r2SCAN with semicore states run on amorphous InGaZnO4 of low density (4.75 g/cm³), Ga atom (bonded to 4 O at 1.83 to 1.87 Å), defect-free, quenched sample 3 (remark: such values missed their lab check; a learned potential made the glass) finished: ⁷¹Ga C_Q = 12.0 MHz